Within GGA-PBEsol, the band of the Si-N stretch of NH2 bonded to Si (mixed with the motion of the slab's own bonds; the higher in wavenumber of 2 such; 2 modes per cell) at the reacting site after the step Ru(chd)(CO)3 → Ru(chd)(CO)2* + CO (chd = 1,3-cyclohexadiene) on (0001) face of beta-Si3N4 carrying 6.0 NH2 sites and 6.0 NH sites per nm² (in-plane cell area of 1.5 nm²) (remark: the product may have lower forms) is found to have an average length of the bonds undergoing the stretching vibration of 1.717 Å.